With MACE-MPA-0 (machine-learned potential), we obtain for tetragonal Ba3ZrPb2O9 (P4/mmm, no. 123) (remark: without LO-TO splitting) a highest-frequency Γ mode without LO–TO splitting of 638 cm^-1.
With PET-MAD-S 1.6 (machine-learned potential), we obtain for trigonal ordered Ga0.75Al0.25P0.5Sb0.5 (P3m1, no. 156) an atomic volume of 24.5 A^3/atom.
Experiment gives unstrained SiC (4H, P63mc) a hole mass of 1 m_e (300 K). With PBEsol, we obtain for 4H-SiC (uniaxial [0001] strain of +2%) a hole effective mass (harmonic mean over directions) of 0.683 m_e.
Calculations on monoclinic Ga6PAs2Sb3 (Pm, no. 6) (uniaxial [010] strain of +0.5%) with PW91 yield a calculated band-gap energy of 0.00 eV.
Calculations on rhombohedral CSi3 (R-3m, no. 166) with GFN1-xTB (tight binding) yield an atomic volume of 16.3 A^3/atom.
Calculations on Ir2CoAl3 (C2/m) (+1.2% uniaxial strain along [010]) with PBEsol yield a magnetization M of 0.02 μB/atom.
With GFN1-xTB (tight binding), we obtain for tetragonal ordered Sn0.5Ge0.5C7 (P-4m2, no. 115) a C13 of 249.0 GPa, a C33 of 613.7 GPa and a C44 of 264.5 GPa.
Calculations on orthorhombic Y2WO6 (Ccce, no. 68) with PBE0@PBE yield a calculated direct band gap of 5.327 eV.
With AM05, we obtain for cubic BiSb (Fm-3m, no. 225) an atomic volume of 31.8 A^3/atom.
Calculations on trigonal In3Ga2AlP6 (P3m1, no. 156) (-1.2% (0001) biaxial strain) with HSE06@PBE yield a calculated direct band gap of 1.645 eV.
With LDA, we obtain for monoclinic Pt3PdSi4 (Pm, no. 6) a minimum first-shell coordination distance d_min of Pt of 2.406 Å and a distance from platinum to the furthest atom in its first coordination sphere of 2.902 Å.
With HSE06@PBE, we obtain for tetragonal ordered Ge0.5Si0.5O2 (I-4, no. 82) (uniaxial [001] strain of +2%) a calculated direct band gap of 6.732 eV.
Calculations on monoclinic Mn2Fe3Ni5 (P2/m, no. 10) (-1.5% (001) biaxial strain) with PBE yield an atomic volume of 11.5 A^3/atom.
Calculations on orthorhombic CoFe2Pt4Ni5 (Pmm2, no. 25) with MACE-MPA-0 (machine-learned potential) yield a lowest ω_opt(Γ) (< 0 if imaginary) of 73.73 cm^-1.
With PBE+D3(BJ), we obtain for rhombohedral MoSeTe (R3m, no. 160) (sheared by +6.75% between the [1-100] and [11-20] axes) (remark: without LO-TO splitting) a highest-frequency Γ mode without LO–TO splitting of 315 cm^-1.
With LDA, we obtain for monoclinic ordered RbAuI2.5Cl0.5 (Cm, no. 8) (-3% (100) biaxial strain) an atomic volume of 33.3 A^3/atom.
With PET-OMat-S (machine-learned potential), we obtain for monoclinic GeSiN2O (Cc, no. 9) (under 2 GPa) an atomic volume of 12.9 A^3/atom.
Calculations on hexagonal HfTa8AlC6 (P-6m2, no. 187) with PBEsol yield a theoretical density of 13.79 g/cm³, an average nearest-neighbor distance of 2.283 Å, a lattice parameter a of 3.112 Å, a lattice constant c of 24.77 Å and an average of the 12 shortest interatomic distances from the Hf site of 3.116 Å.
With vdW-DF-C09, we obtain for orthorhombic ordered Sn0.5Ge0.5Se0.5Te0.5 (Pmn21, no. 31) (+3% (010) biaxial strain) an electron effective mass of 0.30 m_e.
Calculations on tetragonal Fe2Pt3Ni3 (P4mm, no. 99) (uniaxial [001] strain of +2%) with EAM (force field) yield an atomic volume of 12.2 A^3/atom.
Calculations on β-Y2Si2O7 with PBEsol (remark: doubtful) yield a hole effective mass (harmonic mean over directions) of 2.613 m_e.
Calculations on monoclinic HfPtSe4 (P2/m, no. 10) with r2SCAN+D3(BJ) yield a calculated band-gap energy of 0.37 eV.
With PBEsol, we obtain for rhombohedral CoPt2Cu2 (R3m, no. 160) (uniaxial [11-20] strain of -1.5%) an average DOS within approximately ±0.2 eV of the Fermi level of 0.764 states/eV per atom, a near-E_F spin polarization of -53.31 %, a maximum site-projected spin moment of 1.780 μ_B, an energy relative to the unstrained structure of 2.725 meV atom⁻¹ and a stress along the uniaxial loading direction (positive for tension) of -4.705 GPa.
Calculations on orthorhombic CoNi2Si6 (Immm, no. 71) (+1.5% (001) biaxial strain) with PBEsol yield an average DOS within approximately ±0.2 eV of the Fermi level of 0.161 states/eV per atom, an energy relative to the unstrained structure of 5.812 meV atom⁻¹ and an avg. in-plane stress (+ = tension) of 4.838 GPa.